SiHCl₃ adsorbed on (111)-oriented NiSi with Ni/Si termination after predeposition of 2.6 Si atoms/nm², simulation cell of 1.16 nm² in the surface plane by RPBE//rev-vdW-DF2 (remark: the same calculation in rev-vdW-DF2 missed its lab check on clean surfaces) => adsorption energy ΔE_ads (exothermic negative) 0.23 eV, change in adsorbate binding energy from the clean surface (positive = weakened, negative = strengthened) 0.03 eV
OH adsorbed on bare CoSi2(111), ending in a Si-Co-Si trilayer, coverage 0.91 per nm², intact by rev-vdW-DF2 (remark: not checked against measurements) => adsorbate binding energy Eb (more negative = stronger binding) -3.86 eV